chalcopyrite AgAlS2, Sn replacing Ag, substituted fraction x = 1/8 | DFT (PBEsol) (remark: doubtful) | total spin magnetic moment of the cell 0.298 μB | largest on-site spin moment 0.056 μB
D024 TiPd3 (space group P6_3/mmc), Re replacing Ti (site 2 of 2), substituted fraction x = 1/12 | r2SCAN meta-GGA (remark: doubtful) | electronic DOS in a window of about ±0.4 eV centered on the Fermi energy 0.385 states/eV per atom | total spin magnetic moment of the cell 4.403 μB | largest on-site spin moment 2.346 μB
CaYNi2As2 (space group P-3m1), Na substituting for Ca, 1 in 4 | DFT-LDA (remark: doubtful: it includes the strain energy of another functional's geometry) | energy of substitution 1.90 eV
NbRuP (space group Pnma), (001) facet, 14.3 Å thick | r2SCAN meta-GGA | mean distance to the closest neighbouring atom 2.434 Å | distance between the top and bottom atomic planes of the slab 12.89 Å | shortest interatomic distance 2.306 Å